Crystal; Symmetry; Case; Functional; Result
Zn₈S₇Se; Pm, #6; +1.5% uniaxial strain along [010]; Stillinger-Weber (force field); "strain energy per atom 0.968 meV atom⁻¹; axial stress under uniaxial loading (tensile positive) 1.057 GPa"
Y₂GeSiO₇; Cm, #8; +2% biaxial strain in the (001) plane; WC; electron effective mass m* 0.47 m_e
GeY₂S₄; I4̄m2, #119; on the lattice of GeSb2S4; PBE; calculated energy band gap 1.0 eV
hexagonal ReB₂; -; -; rev-vdW-DF2; near-Fermi-level density of states (DOS, window half-width ≈ 0.2 eV) 0.209 states/eV per atom